DFT results

According to r²SCAN, a pair made of the phosphorus vacancy and interstitial hydrogen (V(P)–H(i)) in zinc-blende InP (charge 0, C2v symmetry, local vibrational mode: the highest of 3, an asymmetric In-H-In stretch) (remark: the cell may be too small; may depend on the cell's size and k-points; rough, as the stretch pulls hard on its neighbours) has an isotope shift of the harmonic wavenumber (D in place of the defect's H) of -268.7 cm-1 and a harmonic H/D wavenumber ratio (D in place of the defect's H) of 1.405. According to r²SCAN, Si on Al's site next to Si on Al's site in zinc-blende AlAs (F-43m) (charge 0, Cs symmetry, local vibrational mode: the 5th highest of 6 found about its light atoms, mostly of atoms other than the defect's Si and Si, in a phonon gap) (remark: its lab check passed, but had no case like this; the defect has a further local mode, which wasn't calculated) has an isotope shift of the harmonic wavenumber (³⁰Si in place of ²⁸Si at both of the defect's Si) of -0.3 cm-1. According to r²SCAN, Al on Ga's site next to B on Ga's site in wurtzite GaN (P63mc) (charge +1, Cs symmetry, local vibrational mode: the 4th highest of 10 found about its light atoms, mostly of atoms other than the defect's B and Al, in a phonon gap) (remark: its lab check passed, but had no case like this; further local modes may be missing) has an isotope shift of the harmonic wavenumber (¹⁵N in place of ¹⁴N at an N 1.53 Å from the defect's B) of -8.9 cm-1. According to r²SCAN, Nb on Hf's site next to Si on Hf's site in monoclinic HfO2 (P21/c) (charge 0, C1 symmetry, local vibrational mode: the highest of 2, mainly a stretch of O-Si) (remark: its lab check passed, but had no case like this) has an isotope shift of the harmonic wavenumber (³⁰Si in place of ²⁸Si at the defect's Si) of -5.3 cm-1 and an isotope shift of the harmonic wavenumber (¹⁸O in place of ¹⁶O at an O 1.64 Å from the defect's Si) of -38.7 cm-1. At the r²SCAN level, N on O's site next to N on O's site in alpha-quartz GeO2 (P3121) (charge +1, C1 symmetry, local vibrational mode: the 5th highest of 5, in a phonon gap) (remark: its lab check passed, but had no case like this) shows an isotope shift of the harmonic wavenumber (¹⁵N in place of ¹⁴N at both of the defect's N) of -7.4 cm-1. At the r²SCAN level, a pair made of carbon at the aluminum position and lanthanum at the aluminum position (C(Al)–La(Al)) in sapphire (Al2O3) (charge -2, C1 symmetry, local vibrational mode: the 2nd highest of 2, mainly a stretch of O-C) (remark: its lab check passed, but had no case like this) shows an isotope shift of the harmonic wavenumber (¹³C in place of ¹²C at the defect's C) of -14.5 cm-1 and an isotope shift of the harmonic wavenumber (¹⁸O in place of ¹⁶O at an O 1.45 Å from the defect's C) of -12.7 cm-1. According to r²SCAN, Si on Hf's site next to W on Hf's site in HfZrO4 (Pc) (polar orthorhombic phase, Hf and Zr in alternate (001) planes, charge +2, C1 symmetry, local vibrational mode: the highest of 3 found about its light atoms) (remark: its lab check passed, but had no case like this) has an isotope shift of the harmonic wavenumber (³⁰Si in place of ²⁸Si at the defect's Si) of -5.6 cm-1 and an isotope shift of the harmonic wavenumber (¹⁸O in place of ¹⁶O at an O 1.67 Å from the defect's Si) of -33.1 cm-1. At the r²SCAN level, a pair made of oxygen at the arsenic position and interstitial hydrogen (O(As)–H(i)) in cubic AsGa (charge +2, Cs symmetry, local vibrational mode: the 5th highest of 5) shows an isotope shift of the harmonic wavenumber (¹⁸O in place of ¹⁶O at the defect's O) of -8.8 cm-1.